First-principles data

| crystal | space group | system | functional | remark | result |
|---|---|---|---|---|---|
| wurtzite GaN with Ca on 12.5% of the cation sites and Sn on 12.5% of the cation sites | - | stress-free, one quasi-random Ga36Ca6Sn6N48 cell, single domain | HSE | not checked against measurements | piezoelectric coefficient e33 1.01 C/m2; piezoelectric coefficient e31 -0.44 C/m2; piezoelectric coefficient e15 -0.30 C/m2; e31,f piezoelectric coefficient of a substrate-clamped film -0.79 C/m2 |
| diamond cubic Si | - | Ge–N defect pair (Ge_Si–N_Si), charge-state-specific ground-state geometry | DD-r²SCAN | - | transition level ε(+1/0) measured from the VBM 0.20 eV; pressure coefficient of the (+1/0) transition level relative to the valence band maximum 29 meV/GPa; ∂(E_CBM − ε(+1/0))/∂P -46 meV/GPa |
| clean m-HfO2(001) | - | surface O atom (bonded to 2 Hf, and to B of the adsorbate; 0.1 Å below the adsorbate-free surface's top heavy atom; one of 2 alike) beside reacted BCl3 (split into BCl2 (on Hf and O) and Cl (on Hf)), θ = 0.95 nm⁻² | r²SCAN on r²SCAN+rVV10 geometries | the surface is metastable, as it has a lower form; other products may be lower | initial-state Bader charge of O (no core hole) -1.49 e; QTAIM charge of O in the presence of the core hole, including the hole's charge -0.89 e; difference between the highest and lowest initial-state O 1s shifts of like atoms 0.11 eV |
| In-Ga-Zn oxide (amorphous, 1:2:1 metal atomic ratio) | - | O atom (bonded to 1 In and 2 Ga; 3.19 Å from the defect) at interstitial H (charge -1; as a hydroxyl; nearest metals Ga at 2.4 Å, In at 2.5 Å, Ga at 2.8 Å, Ga at 2.9 Å and In at 3.0 Å) | LAK on r²SCAN geometries | such values missed their lab check; a learned potential made the glass; it may ionize in a larger cell; metals trap two of the electrons, and in HSE06 such forms are almost never as stable as charge +1; includes a lasting rearrangement of the glass | nuclear quadrupole coupling constant C_Q of ¹⁷O 5.65 MHz |
| BN | F-43m | Cr on B's site, in its lowest form at each charge | HSE | not checked against measurements | change in defect formation energy at -1.5% volumetric strain under hydrostatic deformation, charge state 0 396 meV; change in defect formation energy at +1.5% volumetric strain under hydrostatic deformation, charge state 0 -386 meV; ΔE_f at -2% biaxial strain in the (001) plane, lowest-energy defect orientation, q = 0 724 meV; ΔE_f at +2% biaxial strain in the (001) plane, lowest-energy defect orientation, q = 0 -911 meV; formation enthalpy change of the defect in charge state 0 with uniaxial loading along [110] to -1% strain, preferred orientation 163 meV; formation enthalpy change of the defect in charge state 0 with uniaxial loading along [110] to +1% strain, preferred orientation -296 meV |
| ZrO2 (polar orthorhombic Pca2₁) doped with Ga on 6.25% of the cation sublattice and charge-balanced by vacancies on 1.56% of O sites | - | film orientation (001), biaxial strain 0%, alloy model: one Zr30Ga2O63 SQS, domain state: single, tensor axes: 1 = long axis, 3 = P direction from the fluorite reference | r²SCAN+rVV10 | not checked against measurements | piezoelectric coefficient e33 -1.28 C/m2; piezoelectric coefficient e31 -1.23 C/m2; piezoelectric coefficient e32 -1.96 C/m2; piezoelectric coefficient e15 -0.18 C/m2; piezoelectric coefficient e24 0.99 C/m2 |
| initially bare bixbyite Y2O3(111), after adsorbing 9.3 HF per nm² | - | removal of one surface atom as H2O(g), 1.94 nm² cell | RPBE//r²SCAN+rVV10 | not checked against measurements; a rebuilt layer, which a real surface needn't reach; an upper bound | energy required for removal at the least strongly held site found, any ligands being taken from the surface 0.57 eV |
| the gas-phase reaction MoO2(acac)2 → MoO(acac)2 + O | - | acac: acetylacetonate | CCSD(T)//PBE0-D3(BJ) | not checked against measurements; a ground state's spin is unsure | heat of reaction, ΔH, at 298 K 529.2 kJ mol⁻¹ |
| a-Al2O3 with a surface OH coverage of 7.2 per nm² | - | reaction Mo(CO)6 → Mo(CO)5* + CO at a full inhibitor layer of acetic acid (bound by AcOH + OH* → C2H3O2* + H2O; 5.4 per nm²), 1.11 nm² supercell | optB88-vdW//r²SCAN+rVV10 | not checked against measurements; a surface atom is drawn up, over an unknown barrier; an unconfirmed saddle; one patch of a glass that a learned potential made; the reference layer relaxed to a lower form; the slab has a lower form | saddle-point energy relative to the isolated reactants 1.94 eV; activation barrier from the adsorbed state 2.63 eV |
| H-terminated InP(001)-(2×2) | - | reaction CH3(g) + H* → CH4(g) (abstraction by a radical) at a surface P atom, one hydrogen bonded to each dimer, in-plane cell area 1.39 nm² | transition-state theory on RPBE//r²SCAN+rVV10 | r2SCAN+rVV10 missed its lab check on barriers | lg(r/s⁻¹) per free surface site, gas → TS, 1 Torr, 400 °C 3.6; lg(r/s⁻¹) per free surface site, gas → TS, 1 Torr, 550 °C 3.8; lg(r/s⁻¹) per free surface site, gas → TS, 1 Torr, 700 °C 4.0 |
| the gas-phase abstraction NbI5 + CH3 → NbI4 + CH3I | - | - | PW6B95-D3(BJ)//ωB97X-D3(BJ) | the same calculation in ωB97M-V missed its lab check on transition metals' reaction enthalpies | reaction enthalpy ΔH_r (298 K) -103.1 kJ mol⁻¹ |
| wurtzite Al0.67Sc0.33N with La on 16.7% of the cation sites | - | stress-free, one quasi-random Al24Sc16La8N48 cell, single domain | HSE | not checked against measurements | stiffness coefficient C11 213 GPa; stiffness coefficient C12 124 GPa; stiffness coefficient C13 116 GPa; stiffness coefficient C33 198 GPa; stiffness coefficient C44 74 GPa |
| In-Ga-Zn oxide (amorphous, 2:2:1 metal atomic ratio) | - | O atom (bonded to 2 In and 1 Ga at 1.85 to 2.19 Å), no defects, quench #2 | HSE06 on r²SCAN geometries | such values missed their lab check; a learned potential made the glass | nuclear quadrupole coupling constant C_Q of ¹⁷O 3.36 MHz |
| the asymmetric 90° grain boundary (1 -1 0)/(0 0 -1) in D023 Al3Zr | - | - | r²SCAN + Landauer transport | this method missed its lab check on pure metals' clean boundaries; a form of nearly equal energy has another resistance | areal resistance 3.67 fΩ m²; average electron reflection coefficient, incident from the (1 -1 0) grain 64.3 %; average electron reflection coefficient, incident from the (0 0 -1) grain 47.6 %; Landauer conductance per unit area 0.1522 ×10¹⁵ S/m² |
| scandium silicide ScSi | Cmcm | - | r²SCAN + defect scattering theory | not checked against measurements; this defect holds the excess only below a site fraction of about 3e-10 at 400 °C | off-stoichiometry residual resistivity coefficient per at.% Si excess, for Si-rich material with V_Sc vacancies at low defect concentration 83.6 micro-ohm cm |
| InGaZnO4 with an amorphous structure | - | O atom (of a hydroxyl; neighbours Zn at 2.04 Å (which has 5 O), Ga at 2.17 Å (6 O), In at 2.32 Å (6 O); H at 0.986 Å; 0.99 Å from the defect) at interstitial H (charge +1; as a hydroxyl; nearest metals Zn at 2.2 Å, In at 2.6 Å, Ga at 2.7 Å, In at 2.8 Å and Ga at 2.9 Å) | r²SCAN with half a core hole | such values missed their lab check; a learned potential made the glass | ΔE_onset (O K-edge XAS, relative to the same atom without the defect) 1.49 eV; centre-of-gravity shift of the O K-edge absorption spectrum with respect to the same atom in the defect-free cell 0.97 eV |
| gas-phase dissociative ionization e⁻ + ScMe → Sc + CH3⁺ + 2 e⁻ | - | - | r²SCAN-D4//ωB97X-D3(BJ) | not checked against measurements | thermochemical threshold E_th(0 K) 12.61 eV |
| the reaction SiF2I* → SiFI* + F* on Ru/Si-terminated CsCl-type RuSi(110) | - | - | optB88-vdW//rev-vdW-DF2 | not checked against measurements | reaction energy relative to isolated adsorbed species, without coadsorbate interactions 0.93 eV |
| niobium cobalt silicide Nb4CoSi | P4/mcc | r2SCAN-relaxed structure | r²SCAN | - | resistivity–mean free path product for transport along a, constant-λ approximation 18.3 ×10⁻¹⁶ Ω m²; c-axis ρ₀λ figure of merit in the constant-mean-free-path approximation 13.2 ×10⁻¹⁶ Ω m²; resistivity-mean free path product ρλ in the constant-λ approximation (from the orientationally averaged conductivity) 16.3 ×10⁻¹⁶ Ω m² |
| bare tetragonal W2N(001), of the β-Mo2N type | - | - | PBEsol ΔSCF on r²SCAN+rVV10 geometries | its lab check passed, but had no case like this; the surface is metastable, as it has a lower form; its calibration, in a metal, may not carry over | W 4f7/2 XPS peak position in the bulk (interior line, binding energy from the Fermi level, calibrated to one measured peak) 31.95 eV |
| reactant complex of the gas-phase reaction HfCpCl3 + cyclo[NHSiH2NHSiH2] → Hf(cyclo[NSiH2NHSiH2])Cl3 + CpH | - | singlet; second reactant: a molecular model of a silazane ring of two Si; surface modeled: silicon nitride | PW6B95-D3(BJ)//ωB97X-D3(BJ) | not checked against measurements; a structure keeps a stray imaginary mode | enthalpy change from the free reactants at 298 K -56.4 kJ mol⁻¹ |
| a 3-atom Ag cluster on bare wurtzite ZnO(10-10) | - | unreacted with the surface | GGA-PBEsol | the same calculation in r2SCAN+rVV10 missed its lab check | energy of the heaped or upright form less the flat-lying form 0.26 eV |
| 0.25 ML O(fcc)/Ir(111)-(2×2) | - | surface O atom (bonded to H, and to P of the adsorbate; 1.8 Å above the adsorbate-free surface's top heavy atom) beside reacted PH3 (split into HP (on Ir and O), OH (with O from the slab, with no bond to the surface) and H (on Ir)), θ = 0.98 nm⁻² | PBEsol ΔSCF on r²SCAN+rVV10 geometries | its lab check passed, but had no case like this; other products may be lower | O 1s core-level binding energy relative to E_F (calibrated against one experimental peak) 531.97 eV |
| the reaction AlHF* → AlF* + H* on Mo(110) | - | - | harmonic transition-state theory on RPBE//rev-vdW-DF2 | - | log10 of the reverse rate coefficient in s⁻¹ per surface site at 300 °C, for unit coverages of the reacting species 10.5 |
| Ta-Be compound Ta2Be | I4/mcm | - | r²SCAN + spin-orbit coupling | not checked against measurements | resistivity–mean free path product for transport along a, constant-λ approximation 14.2 ×10⁻¹⁶ Ω m²; c-axis ρ₀λ figure of merit in the constant-mean-free-path approximation 9.55 ×10⁻¹⁶ Ω m²; product of bulk resistivity and electron mean free path, averaged over current directions, with constant mean free path 12.2 ×10⁻¹⁶ Ω m² |
| bare Ru(0001) surface relative to amorphous SiO2 with 4.1 OH nm⁻² | - | initial uptake of (1-ethyl-1,4-cyclohexadiene)(ethylbenzene)ruthenium after the inhibitor (dimethylamino)trimethylsilane (100 Pa; a full layer wherever it stays), P_prec = 10 Pa | transition-state theory on optB88-vdW//r²SCAN+rVV10 (no better than guessing on published processes) | r2SCAN+rVV10 missed its lab check on sticking probabilities; first steps on ideal surfaces, not a film's selectivity; one patch of a glass that a learned potential made; the limits are for a further step that takes 1 s or no time; the reference surface relaxed to a lower form; the slab has a lower form; this approach missed its lab check on selectivity; uptake on Ru(0001) is rough; uptake on SiO2 is rough | lower limit of the common logarithm of the Ru(0001)-to-SiO2 uptake-rate ratio at 150 °C 13.9; lower limit of the common logarithm of the Ru(0001)-to-SiO2 uptake-rate ratio at 250 °C 11.7; upper limit of the common logarithm of the uptake rate on Ru(0001) divided by that on SiO2, 150 °C 16.9; upper limit of the common logarithm of the uptake rate on Ru(0001) divided by that on SiO2, 250 °C 14.0 |
| wurtzite GaN with B on 16.7% of the cation sites | - | (0001) film at -1% biaxial strain, one quasi-random Ga40B8N48 cell | r²SCAN+rVV10 | - | V per cation 20.26 Å3; lattice parameter ratio c/a 1.666; mean dimensionless internal parameter, u 0.3764; half the trace of the in-plane stress tensor (tensile positive) -5.2 GPa |
| gas-phase dissociation WOCl4(AsH3)⁺ (in loosely held pieces) → WOCl3(AsH3) + Cl⁺ | - | - | ωB97M-V//ωB97X-D3(BJ) | not checked against measurements; DFT may falsely share the charge between the ion's pieces | D(0 K) 6.16 eV |
| Si2H6* → SiH3SiH2* + H* on the Si-terminated tetragonal WSi2(112) surface | - | - | r²SCAN+rVV10//rev-vdW-DF2 | not checked against measurements | reaction energy relative to isolated adsorbed species, without coadsorbate interactions -1.44 eV |
| zirconium osmium germanide ZrOsGe | P-62m | r2SCAN-relaxed structure | HSE06 + Boltzmann transport with a constant mean free path | the same calculation in r2SCAN missed its lab check; so anisotropic that a polycrystal's value can lie far from the mean | apparent carrier concentration from the magnitude of the mean Hall coefficient at 295 K 0.836 ×10²² cm⁻³; ratio of Hall mobility to mean free path (in nm) at 295 K 4.59 cm² V⁻¹ s⁻¹ |
| gaseous MnCp(CO)2(N2) | - | - | PBE0-D3(BJ) | - | shortest Mn-C distance, centre to ligand 1.779 Å; upper end of the range of central Mn to ligand C distances 2.145 Å; R(Mn-N), central atom-ligand 1.845 Å; partial charge on the central Mn from IAO population analysis 0.59 e; QTAIM charge on the central Mn 0.99 e |
| gaseous OtBu | - | name: tert-butoxyl radical | binary-encounter-Bethe (BEB) theory on Hartree-Fock orbitals with an ωB97M-V threshold | not checked against measurements | k_iz (Maxwellian, T_e = 2 eV) 1.1e-16 m³/s; k_iz (Maxwellian, T_e = 3 eV) 1.2e-15 m³/s; k_iz (Maxwellian, T_e = 5 eV) 1e-14 m³/s; k_iz (Maxwellian, T_e = 10 eV) 6.5e-14 m³/s |